Simulation summary

bare Ru(0001) surface versus a methylated amorphous SiO2 surface used to model SiOCH, with 2.8 Si-CH3 and 1.4 OH per nm², initial uptake of tricarbonyl(trimethylenemethane)ruthenium after the inhibitor (dimethylamino)trimethylsilane (100 Pa; a layer with a one-molecule gap in each cell wherever it stays, which leaves SiOCH with none), precursor at 10 Pa
functional: transition-state theory on r2SCAN+rVV10 (no better than guessing on published processes)
remark: this method missed its lab check on sticking probabilities; first steps on ideal surfaces, not a film's selectivity; one patch of a glass that a learned potential made; the limits are for a further step that takes 1 s or no time; the slab may have a lower form; this approach missed its lab check on selectivity; uptake on Ru(0001) may be too high; uptake on SiOCH may be too low
lower limit of log_10[R_uptake(Ru(0001))/R_uptake(SiOCH)] at 250 °C: 9.7
lower limit of log_10[R_uptake(Ru(0001))/R_uptake(SiOCH)] at 350 °C: 8.9
upper limit of log10(R_Ru(0001)/R_SiOCH) for uptake at 250 °C: 11.1
upper limit of log10(R_Ru(0001)/R_SiOCH) for uptake at 350 °C: 12.2